Computed values

AlZn3Ni2La2 in Cm was studied in r2SCAN, where its ε_1 at 633 nm equals 2.0 and its imaginary relative permittivity (2nk) at 633 nm equals 24.
Pd6Y2B in R-3m was studied in r2SCAN, where its average Bader volume per Y atom equals 13.6 Å³, its average Bader volume per Pd atom equals 18.6 Å³ and its average Bader volume per B atom equals 6.8 Å³.
IrNiScSi3 in I4/mmm was studied in r2SCAN, where its bare conduction-electron plasma energy E_p equals 3.67 eV, its smallest eigenvalue of the unscreened plasma frequency tensor equals 2.89 eV, its ħω of the lowest plasmon equals 19.47 eV, its absorptance averaged over the solar spectrum in the opaque limit equals 48 %, its daylight transmittance of a 10 nm film equals 26 % and its width of the hyperbolic frequency range equals 0.00 eV.
Within r2SCAN+rVV10, Pb2CuO2BrCl in Cm is found to have a mean atomic volume of 20.1 Å³/atom.
Rb3K2PuO6 in C2/m was studied in r2SCAN, where its nearest-neighbour Pu–O distance equals 2.02 Å, its nearest-neighbour K–O distance equals 2.73 Å and its nearest-neighbour Rb–O distance equals 2.77 Å.
Within r2SCAN, Mo2Ag3O8 in Cmce is found to have a mean atomic volume of 14.9 Å³/atom.
Within r2SCAN+rVV10, NpAgCsS3 in Cmcm is found to have a K_0 of 36 GPa.
Within r2SCAN+rVV10, NbRb3Po2Se2 in Fmm2 is found to have a per-atom electron population of the occupied Rb(4p) states of 6.0, an occupied Rb 4p band center relative to the valence band maximum of -10.92 eV, a per-atom electron population of the occupied Nb(4d) states of 3.9, an occupied Nb 4d band center relative to the valence band maximum of -2.10 eV, a per-atom electron population of the occupied Po(6p) states of 4.8 and an occupied Po 6p band center relative to the valence band maximum of -1.11 eV.
ZnNaSbS3 in P2_1/m was studied in HSE06, where its calculated electronic band gap equals 2.42 eV.
InIr4Ti5 in P4/mmm was studied in r2SCAN (remark: metallic, and in good metals electrons carry most of the heat), where its Pugh's ratio B/G equals 2.09, its longitudinal wave velocity equals 5.02 km s⁻¹, its speed of sound (transverse waves) equals 2.71 km s⁻¹, its v_m equals 3.03 km s⁻¹, its Debye temperature (Θ_D) equals 359 K and its amorphous limit of the lattice thermal conductivity equals 0.92 W/mK.
CaPb2CdTe4 in P2/m was studied in HSE06, where its calculated minimum direct band gap equals 0.80 eV and its calculated fundamental gap including spin–orbit effects equals 0.00 eV.
Within r2SCAN+rVV10, YIn3Se6 in P21/m is found to have a single-crystal elastic constant C44 of 17.3 GPa, a single-crystal elastic constant C55 of 28.3 GPa, a single-crystal elastic constant C66 of 28.9 GPa, a single-crystal elastic constant C15 of 2.3 GPa, a single-crystal elastic constant C25 of 1.6 GPa and a single-crystal elastic constant C35 of 3.2 GPa.